Computed values

With scalar-relativistic r²SCAN, we obtain for the isolated neutral V–Rb diatomic system (lowest electronic state found, spin-unrestricted) an expectation value of S² (2 Å apart) of 12, an expectation value of S² (2.2 Å apart) of 12, an expectation value of S² (2.4 Å apart) of 12, an expectation value of S² (2.6 Å apart) of 6.10 and an expectation value of S² (2.8 Å apart) of 6.11.
With scalar-relativistic r²SCAN, we obtain for an isolated pair of neutral Ca and V atoms (lowest electronic state found, spin-unrestricted) an expectation value of S² (0.2 Å apart) of 0.75, an expectation value of S² (0.25 Å apart) of 0.78, an expectation value of S² (0.3 Å apart) of 0.77, an expectation value of S² (0.35 Å apart) of 0.79, an expectation value of S² (0.4 Å apart) of 0.75 and an expectation value of S² (0.45 Å apart) of 0.75.
Calculations on the isolated neutral He–Ge diatomic system (lowest electronic state found, spin-unrestricted) with scalar-relativistic r²SCAN yield an expectation value of S² (0.07 Å apart) of 2.01, an expectation value of S² (0.1 Å apart) of 2.01, an expectation value of S² (0.125 Å apart) of 2.01, an expectation value of S² (0.15 Å apart) of 2.01, an expectation value of S² (0.2 Å apart) of 2.01 and an expectation value of S² (0.25 Å apart) of 2.01.
Calculations on the isolated neutral As–Sb diatomic system (lowest electronic state found, spin-unrestricted) with scalar-relativistic r²SCAN yield an expectation value of S² (1.3 Å apart) of 0.00, an expectation value of S² (1.4 Å apart) of 0.00, an expectation value of S² (1.5 Å apart) of 0.00, an expectation value of S² (1.6 Å apart) of 0.00, an expectation value of S² (1.8 Å apart) of 0.00 and an expectation value of S² (2 Å apart) of 0.00.
Calculations on the isolated neutral Al–Au diatomic system (lowest electronic state found, spin-unrestricted) with scalar-relativistic r²SCAN yield an expectation value of S² (0.25 Å apart) of 2.02, an expectation value of S² (0.3 Å apart) of 2.01, an expectation value of S² (0.35 Å apart) of 2.01, an expectation value of S² (0.4 Å apart) of 2.01, an expectation value of S² (0.45 Å apart) of 2.01 and an expectation value of S² (0.5 Å apart) of 2.01.
With scalar-relativistic r²SCAN, we obtain for the isolated neutral Ga–Hf diatomic system (lowest electronic state found, spin-unrestricted) an expectation value of S² (0.35 Å apart) of 3.76, an expectation value of S² (0.4 Å apart) of 0.76, an expectation value of S² (0.45 Å apart) of 0.75, an expectation value of S² (0.5 Å apart) of 0.76, an expectation value of S² (0.6 Å apart) of 3.76 and an expectation value of S² (0.7 Å apart) of 3.76.
Calculations on an isolated pair of neutral He and Pb atoms (lowest electronic state found, spin-unrestricted) with scalar-relativistic r²SCAN yield an expectation value of S² (1.4 Å apart) of 2.01, an expectation value of S² (1.5 Å apart) of 2.01, an expectation value of S² (1.6 Å apart) of 2.01, an expectation value of S² (1.8 Å apart) of 2.01, an expectation value of S² (2 Å apart) of 2.01 and an expectation value of S² (2.2 Å apart) of 2.01.
With scalar-relativistic r²SCAN, we obtain for the isolated neutral Ti–Cu diatomic system (lowest electronic state found, spin-unrestricted) an expectation value of S² (0.5 Å apart) of 0.76, an expectation value of S² (0.6 Å apart) of 3.77, an expectation value of S² (0.7 Å apart) of 3.77, an expectation value of S² (0.8 Å apart) of 3.77, an expectation value of S² (0.9 Å apart) of 3.77 and an expectation value of S² (1 Å apart) of 3.77.
Calculations on the isolated neutral P–Ni diatomic system (lowest electronic state found, spin-unrestricted) with scalar-relativistic r²SCAN yield an expectation value of S² (1.1 Å apart) of 3.76, an expectation value of S² (1.2 Å apart) of 3.76, an expectation value of S² (1.3 Å apart) of 3.76, an expectation value of S² (1.4 Å apart) of 0.76, an expectation value of S² (1.5 Å apart) of 0.76 and an expectation value of S² (1.6 Å apart) of 0.76.
With scalar-relativistic r²SCAN, we obtain for the isolated neutral B–Br diatomic system (lowest electronic state found, spin-unrestricted) an expectation value of S² (0.125 Å apart) of 2.00, an expectation value of S² (0.15 Å apart) of 2.01, an expectation value of S² (0.2 Å apart) of 2.01, an expectation value of S² (0.25 Å apart) of 2.01, an expectation value of S² (0.3 Å apart) of 2.01 and an expectation value of S² (0.35 Å apart) of 2.00.
Calculations on the isolated neutral Ca–Sr diatomic system (lowest electronic state found, spin-unrestricted) with scalar-relativistic r²SCAN yield an expectation value of S² (0.6 Å apart) of 0.00, an expectation value of S² (0.7 Å apart) of 2.00, an expectation value of S² (0.8 Å apart) of 2.01, an expectation value of S² (0.9 Å apart) of 6.01, an expectation value of S² (1 Å apart) of 6.02 and an expectation value of S² (1.1 Å apart) of 6.01.
With scalar-relativistic r²SCAN, we obtain for the isolated neutral Ne–I diatomic system (lowest electronic state found, spin-unrestricted) an expectation value of S² (3 Å apart) of 0.76.
With scalar-relativistic r²SCAN, we obtain for the isolated neutral Cu–Rh diatomic system (lowest electronic state found, spin-unrestricted) an expectation value of S² (0.7 Å apart) of 0.00, an expectation value of S² (0.8 Å apart) of 0.00, an expectation value of S² (0.9 Å apart) of 0.00, an expectation value of S² (1 Å apart) of 0.00, an expectation value of S² (1.1 Å apart) of 0.00 and an expectation value of S² (1.2 Å apart) of 0.00.
Calculations on the isolated neutral As–Sn diatomic system (lowest electronic state found, spin-unrestricted) with scalar-relativistic r²SCAN yield an expectation value of S² (1.3 Å apart) of 0.76, an expectation value of S² (1.4 Å apart) of 0.76, an expectation value of S² (1.5 Å apart) of 0.76, an expectation value of S² (1.6 Å apart) of 0.76, an expectation value of S² (1.8 Å apart) of 0.76 and an expectation value of S² (2 Å apart) of 0.76.
With scalar-relativistic r²SCAN, we obtain for the isolated neutral Y–Ba diatomic system (lowest electronic state found, spin-unrestricted) an expectation value of S² (0.35 Å apart) of 0.76, an expectation value of S² (0.4 Å apart) of 0.75, an expectation value of S² (0.45 Å apart) of 0.75, an expectation value of S² (0.5 Å apart) of 8.76, an expectation value of S² (0.6 Å apart) of 0.76 and an expectation value of S² (0.7 Å apart) of 3.76.
With scalar-relativistic r²SCAN, we obtain for the isolated neutral As–Hg diatomic system (lowest electronic state found, spin-unrestricted) an expectation value of S² (0.8 Å apart) of 0.75, an expectation value of S² (0.9 Å apart) of 0.75, an expectation value of S² (1 Å apart) of 0.76, an expectation value of S² (1.1 Å apart) of 0.75, an expectation value of S² (1.2 Å apart) of 0.75 and an expectation value of S² (1.3 Å apart) of 0.75.
With scalar-relativistic r²SCAN, we obtain for an isolated pair of neutral Fe and Ru atoms (lowest electronic state found, spin-unrestricted) an expectation value of S² (1.2 Å apart) of 0.62, an expectation value of S² (1.3 Å apart) of 0.46, an expectation value of S² (1.4 Å apart) of 0.34, an expectation value of S² (1.5 Å apart) of 2.07, an expectation value of S² (1.6 Å apart) of 6.07 and an expectation value of S² (1.8 Å apart) of 6.13.
Calculations on the isolated neutral Mn–Ru diatomic system (lowest electronic state found, spin-unrestricted) with scalar-relativistic r²SCAN yield an expectation value of S² (2 Å apart) of 5.41.
Calculations on the isolated neutral I–Cs diatomic system (lowest electronic state found, spin-unrestricted) with scalar-relativistic r²SCAN yield an expectation value of S² (2.4 Å apart) of 0.00, an expectation value of S² (2.6 Å apart) of 0.00 and an expectation value of S² (2.8 Å apart) of 0.00.
Calculations on an isolated pair of neutral Lu and Tl atoms (lowest electronic state found, spin-unrestricted) with scalar-relativistic r²SCAN yield an expectation value of S² (1 Å apart) of 2.01, an expectation value of S² (1.1 Å apart) of 2.01, an expectation value of S² (1.2 Å apart) of 6.01, an expectation value of S² (1.3 Å apart) of 6.01, an expectation value of S² (1.4 Å apart) of 6.01 and an expectation value of S² (1.5 Å apart) of 6.01.
With scalar-relativistic r²SCAN, we obtain for the isolated neutral Al–Sn diatomic system (lowest electronic state found, spin-unrestricted) an expectation value of S² (0.2 Å apart) of 0.75, an expectation value of S² (0.25 Å apart) of 0.75, an expectation value of S² (0.3 Å apart) of 3.76, an expectation value of S² (0.35 Å apart) of 0.75, an expectation value of S² (0.45 Å apart) of 0.75 and an expectation value of S² (0.5 Å apart) of 0.76.
With scalar-relativistic r²SCAN, we obtain for the isolated neutral Fe–Cs diatomic system (lowest electronic state found, spin-unrestricted) an expectation value of S² (0.7 Å apart) of 0.76, an expectation value of S² (0.8 Å apart) of 0.75, an expectation value of S² (0.9 Å apart) of 0.75, an expectation value of S² (1 Å apart) of 0.75, an expectation value of S² (1.1 Å apart) of 0.75 and an expectation value of S² (1.2 Å apart) of 0.75.
Calculations on an isolated pair of neutral As and Y atoms (lowest electronic state found, spin-unrestricted) with scalar-relativistic r²SCAN yield an expectation value of S² (0.3 Å apart) of 0.00, an expectation value of S² (0.35 Å apart) of 0.00, an expectation value of S² (0.4 Å apart) of 0.00, an expectation value of S² (0.45 Å apart) of 0.00, an expectation value of S² (0.5 Å apart) of 0.00 and an expectation value of S² (0.6 Å apart) of 2.01.
With scalar-relativistic r²SCAN, we obtain for the isolated neutral Se–Kr diatomic system (lowest electronic state found, spin-unrestricted) an expectation value of S² (0.7 Å apart) of 0.00, an expectation value of S² (0.8 Å apart) of 0.00, an expectation value of S² (0.9 Å apart) of 0.00, an expectation value of S² (1 Å apart) of 0.00, an expectation value of S² (1.1 Å apart) of 0.00 and an expectation value of S² (1.2 Å apart) of 0.00.